Computed values

PBEsol gives the (11-20) facet of Ga3P2As [P3m1] (3.9 Å film) an electron affinity of 3.78 eV.